Computed values

Er₂S₃ (Pnma) | DFT-r2SCAN | bulk modulus 88 GPa
AgCrO4 (Pnma) | r2SCAN+U | bulk modulus 41 GPa
anti-Ruddlesden-Popper Ca₄Sb₂O (I4/mmm) | r2SCAN+rVV10 | bulk modulus 55 GPa
Ta3Si (P42/n) | DFT-PBEsol | bulk modulus 220 GPa
Sn₂Li₂TeSe₂ (R-3m) | r2SCAN+rVV10 | bulk modulus 44 GPa
NbRbTeO₆ (Imma) | DFT-r2SCAN | bulk modulus 124 GPa
ThSr₄O₄N (I4/mmm) | r2SCAN+rVV10 | bulk modulus 112 GPa
1T-HfS₂ | r2SCAN+rVV10 | bulk modulus 39 GPa [lab value: bulk modulus 31.9 GPa]
L12 PdNi₃ | DFT-r2SCAN | bulk modulus 190 GPa
Sc5Si4 (Pnma) | DFT-r2SCAN | bulk modulus 94 GPa
Mg₄Bi₂O₉ (P-3c1) | DFT-r2SCAN | bulk modulus 141 GPa
ordered Ga₀.₁₂₅Al₀.₈₇₅N (Cm) | DFT-r2SCAN | bulk modulus 209 GPa